DFT results

RbLiO (space group Pnma), (110) surface, 9.2 Å film by DFT-LDA => E_vac − E_VBM 2.54 eV